Calculated properties

crystal	space group	method	remark	result
V5GaC2	Immm	r2SCAN+rVV10	-	ΔEf -0.50 eV/atom
Cu2ZnGeTeS3	P1, No. 1	r2SCAN+rVV10	-	volume 20.2 Å^3/atom
BaAs2P	C2/m, No. 12	r2SCAN+rVV10	-	B0 44 GPa
LiNi2O4	Imma, No. 74	r2SCAN+U	without scattering by spins	r2SCAN+U phonon thermal conductivity in the a direction at room temperature from Boltzmann transport theory 23.15 W m-1 K-1; lattice thermal conductivity along the b axis at room temperature (BTE, r2SCAN+U) 29.13 W m-1 K-1; phonon thermal conductivity in the c direction at room temperature from the BTE with r2SCAN+U force constants 23.07 W m-1 K-1; phonon thermal conductivity κph in the direction where it is highest, from the Boltzmann equation with r2SCAN+U at room temperature 29.13 W m-1 K-1; average κL at room temperature without isotope scattering (r2SCAN+U, phonon BTE) 25.85 W m-1 K-1